Computed values

Within PBEsol, MgHg2Zn3Se6 (Pmm2) is found to have an E_f of -0.58 eV per atom.